[ωB97M-V/SMD//B3LYP-D4 with 12 explicit outer waters plus a DLPNO-CCSD(T) correction found without them] deprotonation of aqueous [In(C2H3N3)(H2O)5]³⁺ to give [In(C2H3N3)(OH)(H2O)4]²⁺ and H⁺, ligand, in any protonation state: 1,2,4-triazole (remark: the same calculation in ωB97M-V/SMD missed its lab check; the method's mean absolute error on like measurements is 1.9 log units; a structure keeps a stray imaginary mode): pKa (25 °C) = 3.3
[r2SCAN+rVV10//rev-vdW-DF2] reaction Mo((CH3)3CNH)(NH3)* → Mo((CH3)3CNH2)(NH2)* on Mo/N-terminated β-Mo2N(001) (remark: the same calculation in rev-vdW-DF2 missed its lab check; the program warned about an electronic state; further bonds break past the saddle): ETS − EIS, with the adsorbed reactant as initial state = 1.07 eV
[LAK on r2SCAN geometries] InGaZnO4 in the amorphous phase, In atom (bonded to 5 O at 2.05 to 2.20 Å), pristine structure from quench run 5 (remark: such values missed their lab check, which had only other elements; a learned potential made the glass): ¹¹⁵In NQCC (C_Q) = -100 MHz
[harmonic transition-state theory on RPBE//rev-vdW-DF2] the reaction Mo(N(CH3)2)4* + H* → Mo(N(CH3)2)3* + HN(CH3)2* on Mo(110): 200 °C forward rate constant per site at unit coverages, log10(k/s⁻¹) = -1.0, 300 °C forward rate constant per site at unit coverages, log10(k/s⁻¹) = 1.5, 400 °C forward rate constant per site at unit coverages, log10(k/s⁻¹) = 3.2, log10 of the reverse reaction rate per site in s⁻¹ at unit coverages and 300 °C = -12.9
[binary-encounter-Bethe (BEB) theory on Hartree-Fock orbitals with an ωB97M-V threshold] gaseous Co(allyl)(CO), name: (allyl)(carbonyl)cobalt (remark: not checked against measurements; its ionization threshold is unsure; Hartree-Fock's electronic state may differ from DFT's): total electron-impact ionization cross section at 8 eV = 0.115 Å², total electron-impact ionization cross section at 10 eV = 0.625 Å², total electron-impact ionization cross section at 12 eV = 1.19 Å², total electron-impact ionization cross section at 15 eV = 2.06 Å², total electron-impact ionization cross section at 20 eV = 4.23 Å², total electron-impact ionization cross section at 30 eV = 7.88 Å²
[r²SCAN] amorphous ternary oxide containing indium and zinc in a mole ratio of 5 to 1, In atom (bonded to 6 O; 2.88 Å from the defect) at interstitial H (charge -1; as a hydroxyl; nearest metals In at 2.6 Å, In at 2.7 Å, In at 2.8 Å, In at 2.9 Å and In at 2.9 Å) (remark: not checked against measurements; a learned potential made the glass; it may ionize in a larger cell; metals trap two of the electrons, and in HSE06 such forms are almost never as stable as charge +1; includes a lasting rearrangement of the glass; without the cell's charged background, about 0.2 eV higher per unit of positive charge; with the core hole its sign may differ): initial-state In 1s core-level shift (CLS) from the mean In binding energy in the defect-free film = 0.08 eV, initial-state In 1s core-level shift (CLS) from the same atom's binding energy in the pristine structure = 0.21 eV
[HSE06] wurtzite gallium(III) nitride, platinum incorporated on the gallium sublattice (PtGa), charge 0, spin 3/2, about C3v symmetry, nucleus: N with 3 Ga at 1.93 to 1.94 Å and 1 Pt at 2.10 Å, 2.1 Å from the atom with the most spin, mean of 4 alike: ¹⁴N isotropic hyperfine coupling constant = 10.4 MHz, dipolar hyperfine coupling T of ¹⁴N (A∥ = A_iso + 2T) = 3.23 MHz, ¹⁴N nuclear quadrupole coupling constant = 1.20 MHz, EFG asymmetry (Vxx − Vyy)/Vzz = 0.05, spin density integrated over the atom's Voronoi cell = 0.291 electrons, PAW-sphere s spin population of the atom = 0.014 electrons
[r²SCAN] ZrSiO4 in I41/amd, vacancy of O, charge 0, atom: O with 1 Si at 1.65 Å and 2 Zr at 2.14 to 2.24 Å, 2.4 Å from the defect (remark: the vacancy's electrons may be shared out unevenly): net Bader charge on O in the ground state = -1.49 e, Bader charge difference Δq of O (defective minus pristine crystal) = -0.01 e
[optB88-vdW//rev-vdW-DF2] decomposition of surface-bound C2H5 to surface-bound C2H4 and hydrogen adatom on Cu(111) (remark: not checked against measurements): energy change of the surface reaction, each species adsorbed on its own = 0.12 eV
[r2SCAN-D4//PBE0-D3(BJ)] gas-phase reaction Ge(vinyl)4 → GeH(vinyl)3 + C2H2 (remark: not checked against measurements; a lower saddle may have been missed): ΔH‡ (298 K), one step = 334.5 kJ/mol
[ωB97M-V//ωB97X-D3(BJ)] gaseous CH3CF3, name: 1,1,1-trifluoroethane: vertical ionization energy = 13.67 eV, adiabatic ionization potential = 12.25 eV
[r2SCAN+rVV10 on rescaled rev-vdW-DF2 geometries] Cl_Si defect 0.6 Å beneath the Ni-terminated (100) surface of δ-Ni2Si, axis convention b < a < c, Cl relaxes away from the substitutional site (remark: the same calculation in rev-vdW-DF2 missed its lab check on pure metals; the clean slab may be magnetic): substitutional formation energy E_f (μ_Cl from gaseous HCl minus 1/2 H2, μ_Si from bulk solid Si) = 0.55 eV
[r2SCAN+rVV10] 2H-MoTe2 in P63/mmc, Si on Mo's site (remark: the spin is unsure): number of unpaired electrons in the +2 charge state = 0.0, number of unpaired electrons in the 0 charge state = 2, number of unpaired electrons in the -1 charge state = 1, number of unpaired electrons in the -2 charge state = 0.0, on-site magnetic moment of Si in the 0 charge state, integrated over the PAW sphere = 0.01 μ_B, on-site magnetic moment of Si in the -1 charge state, integrated over the PAW sphere = 0.01 μ_B
[r2SCAN+rVV10//rev-vdW-DF2] *CH3C(CH)CH → *CH3C(C)CH + *H on the Al/Sc-terminated Al3Sc(111) facet (remark: the same calculation in rev-vdW-DF2 missed its lab check): ETS − EIS, with the adsorbed reactant as initial state = 1.57 eV
[PBE0-D3(BJ)] gas-phase reaction Te(SiMe3)2 + NH3 → Te(SiMe3)(NH2) + SiHMe3: absolute wavenumber of the transition state's imaginary normal mode = 1338 1/cm, N-H distance of the breaking bond at the TS = 1.217 angstrom, Te-Si distance of the breaking bond at the TS = 3.306 angstrom, dTS(Si-H), forming bond = 1.978 angstrom, dTS(Te-N), forming bond = 2.155 angstrom
[PBE0-D3(BJ)//ωB97X-D3(BJ)] gas-phase reaction MoOF4 + C6H5OH → MoO(OC6H5)F3 + HF, second reactant: a molecular model of a phenolic hydroxyl; surface modeled: an oxidised carbon mask, or a resist (remark: not checked against measurements): molar reaction enthalpy ΔrH at T = 298 K = -4.3 kJ/mol